Simulation summary

Ag diffusion along the coincidence interface of Cu(111) with Ta-terminated trigonal Ta2N(0001), 13:9 heterointerface supercell, azimuthal angle 13.9°, misfit strain of -1.2% and -1.2% accommodated in Ta₂N by r2SCAN meta-GGA (remark: this method missed its lab check; an idealized interface) -> relative energy of substitutional Ag, referenced to the most stable Ag state there 0.00 eV, energy of the Ag–vacancy pair on the Cu lattice sites above the Ag ground-state configuration there 0.20 eV